Simulation summary

crystal	space group	case	method	remark	result
reaction MoF6* → MoF5* + F* on Si-terminated tetragonal MoSi2(112) precovered with 3.2 N(CH3)2 per nm²	-	1.24 nm² cell	harmonic transition-state theory on rev-vdW-DF2	this method missed its lab check on clean surfaces' barriers; the saddle is mainly another motion than the bond's breaking; may be too fast, as any rise to the separated fragments isn't counted	log10(k1/s⁻¹), forward step, T = 200 °C 7.0; log10(k1/s⁻¹), forward step, T = 300 °C 7.9; log10(k1/s⁻¹), forward step, T = 400 °C 8.6
O vacancy with 2 N in place of 2 O beside it near the interface of amorphous HfO2 on monolayer MoS2	-	1.1 Å into the amorphous HfO2 from interface 1	HSE06+D3(BJ)	one site in one model; the defect moves or rebonds away from this site; a lower structure may be missing; involves a charge at which two N have bonded as N2 or its anion; includes a wider rearrangement of the stack; not checked against measurements	passivation reaction energy (negative if exothermic) exchanging atoms with N2 molecules and O2 molecules (Fermi level at mid-gap of monolayer MoS2) 5.75 eV
non-crystalline InGaZnO4 bearing 6.9 surface OH groups per nm²	-	reaction O-SiH(NMe2)2* + H2O → O-SiH(NMe2)(OH)* + HNMe2 (co-reactant's ligand exchange; following O-H* + SiH(NMe2)3 → O-SiH(NMe2)2* + HNMe2; the grafted Si is bonded to one O of the surface), 1.16 nm² cell	HSE06-D3(BJ)//r2SCAN+rVV10	r2SCAN+rVV10 missed its lab check on barriers; a higher saddle may lie on the way; one patch of a glass that a learned potential made	E_act from the largest minimum-to-saddle rise 0.78 eV; transition state energy ETS referenced to the non-interacting reactants 0.04 eV; backward barrier, taken as the largest minimum-to-saddle rise 1.49 eV; overall energy barrier including desorption (largest rise from any state to a subsequent one) 1.08 eV
H/Si(001)-(2×1) surface	-	reaction CH3(g) + H* → CH4(g) (abstraction by a radical) at a surface Ge atom next to Ge, 2.36 nm² cell	HSE06-D3(BJ)//r2SCAN+rVV10 with a ωB97M-V cluster correction	r2SCAN+rVV10 missed its lab check on barriers	activation energy Ea measured from the adsorbed state 0.10 eV; transition state energy ETS referenced to the non-interacting reactants -0.05 eV; E(TS) − E(adsorbed products) 1.66 eV; overall energy barrier including desorption (largest rise from any state to a subsequent one) 0.13 eV
fluorinated m-ZrO2(-111), F areal density 18.0 × 10¹⁴ cm⁻²	-	reaction Zr* + F* + HCl(g) → ZrCl* + HF(g) at a top Zr atom (originally bonded to 6 F; already out on the surface, 6.4 Å from its lattice site), in a rebuilt form of the surface, 1.33 nm² cell	HSE06-D3(BJ)//r2SCAN+rVV10	not checked against measurements; the surface has many rebuilt forms, and lower ones may exist; the surface is metastable, as it has a lower form	reaction energy for uptake of the ligand 0.15 eV
wurtzite AlN	P63mc	C on N's site next to Ge on Al's site, charge +1, spin 1/2, about Cs symmetry, nucleus: N with 4 Al at 1.86 to 1.91 Å, 3.15 Å from the atom with the most spin, mean of 2 alike	DD-PBE0 on HSE06 geometries	the sign means little, as η is near 1	quadrupolar coupling constant CQ for nitrogen-14 0.16 MHz
Ta-O scission by HOAc (aqueous, Ta2O5 modeled as the cluster TaO(OH)2-OTaO(OH)2)	-	3 further explicit waters, etchant at 1 mol/L, an alternative to the lowest path found, a path on which the metal first binds the new group	LC-ωPBE-D3(BJ)/SMD//B3LYP-D4	this method missed its lab check; the metal has fewer neighbors than in many solids, so may react far more easily than its film; the metal may hold too few waters; ωB97M-V's barriers on metals are below measured ones; forms with a further bridge, which can be much lower, were left out	activation free energy at 25 °C (largest rise from the reactants or any earlier minimum) 54.5 kJ/mol
reaction 2 Ni(tmeda)Cl2(g) + 7 Al(C2H5)3(g) → Ni2Al3(s) + 4 Al(C2H5)2Cl(g) + 2 tmeda(g) + 13 C2H4(g) + 13/2 H2(g)	-	tmeda: tetramethylethylenediamine	r2SCAN+rVV10//rev-vdW-DF2	this method missed its lab check, putting depositions too far uphill	electronic contribution to the reaction energy 7.57 eV; reaction free energy at 200 °C with each gas at 1 bar -4.94 eV; reaction free energy at 300 °C with each gas at 1 bar -7.12 eV; reaction free energy at 400 °C with each gas at 1 bar -9.29 eV
a-InGaZnO (In:Ga:Zn = 2:1:1)	-	O atom (bonded to 3 In and 1 Zn; 3.25 Å from the defect) at an O vacancy (charge 0; the missing O was bonded to 3 In and 1 Zn; nearest metals Zn at 1.5 Å, In at 2.1 Å, In at 2.1 Å, In at 2.6 Å and In at 3.5 Å)	LAK on r2SCAN geometries	such values missed their lab check; a learned potential made the glass; it may ionize in a larger cell	¹⁷O QCC (C_Q) 2.70 MHz
monoclinic ZrO2	P21/c	Ni_Zr center, charge -2, spin 1, about C1 symmetry, nucleus: Zr with 7 O at 1.97 to 2.33 Å, 3.8 Å from the atom with the most spin	DD-PBE0 on HSE06 geometries	not checked against measurements	quadrupole interaction constant eQV_zz/h for zirconium-91 -22.2 MHz
pristine TiN(100)	-	Ga atom (in ClGa; bonded to Cl) of reacted GaCl3 (split into ClGa (on Ti) and 2 × Cl (on Ti)), coverage 0.86 per nm²	r2SCAN+rVV10	other products may be lower	gallium–chlorine bond length 2.51 angstrom; perpendicular height above the outermost heavy atom of the adsorbate-free substrate 3.9 angstrom
c-BN	-	Ti_B center, net spin 1 μB at charge 0 and 2 μB at charge -1	DD-r2SCAN	such values missed their lab check	Franck–Condon energy EFC in final charge state 0, from the ground-state geometry of initial charge state -1 0.50 eV; Huang–Rhys factor S for relaxation in charge state 0 from the geometry of charge state -1 4.0; ħω_eff, charge state q = 0, along the 0/-1 configuration coordinate 114 meV; Franck–Condon energy EFC in final charge state -1, from the ground-state geometry of initial charge state 0 0.50 eV; Huang–Rhys factor S for relaxation in charge state -1 from the geometry of charge state 0 4.0; ħω_eff, charge state q = -1, along the 0/-1 configuration coordinate 114 meV
amorphous In-Ga-O with In:Ga = 1:5	-	Ga atom (with a share of the trapped electrons; neighbours O at 1.89, 1.89 and 1.93 Å; H at 2.02 Å; nearest metal In at 2.70 Å; 1.59 Å from the defect) at an O vacancy holding one H (charge -1; as H on metal; the missing O was bonded to 1 In and 2 Ga; nearest metals Ga at 1.6 Å, Ga at 2.0 Å, In at 2.2 Å, Ga at 3.3 Å and Ga at 3.3 Å)	HSE06 on r2SCAN geometries	such values missed their lab check; a learned potential made the glass; metals trap two of the electrons, and in HSE06 such forms are almost never as stable as charge +1	quadrupole interaction constant C_Q of the ⁷¹Ga nucleus 25.4 MHz; electric-field-gradient (EFG) asymmetry η 0.12
4H-SiC (P63mc) with Ti on 2.78% of the C sites (1.3×10²¹ cm⁻³)	-	periodic array of neutral dopants, site beside 4 Si (quasi-cubic), at the undoped r2SCAN lattice, site symmetry m, no spin-orbit coupling	r²SCAN	not checked against measurements	theoretical band center of the second-lowest in-gap dopant band relative to E_VBM 1.30 eV; theoretical second-lowest gap impurity band minimum relative to the VBM 1.19 eV; theoretical top of the next-to-lowest impurity band within the gap, referenced to the VBM 1.41 eV; fraction of states filled in the second-lowest impurity band in the band gap 100 %; share on Ti of the second-lowest impurity band in the gap 47 %; titanium-neighbour weight of the 2nd-lowest impurity band in the gap 22 %
amorphous MgAl2O4	-	one triplet O2 molecule, at one cell's lowest site, centred 2.47 Å from the nearest atom of the undisturbed glass, closest contact O to Al 2.32 Å	r2SCAN on r2SCAN+rVV10 geometries	not checked against measurements; a learned potential made the glass; the search can miss sites where the gas takes an electron or reacts; the gas is partly an ion, which semilocal DFT favours	binding energy of the dissolved species in the host (free gas as zero, negative if bound) 1.49 eV
hydroxylated (001) surface of monoclinic HfO2 with 7.6 bridging OH groups per nm²	-	band of the antisymmetric Hf-O stretch of OH bonded to two Hf (mixed with the bend of OH bonded to two Hf; symmetric Hf-O stretch of OH bonded to two Hf; 3 modes per cell) at the reacting site before the step O-H* + MoO2Cl2 → O-MoO2Cl* + HCl, 1.1 nm² cell	r2SCAN+rVV10	such values missed their lab check in r2SCAN+rVV10; less sure, as it couples to atoms that were held	intensity-weighted band center in the harmonic approximation 515 1/cm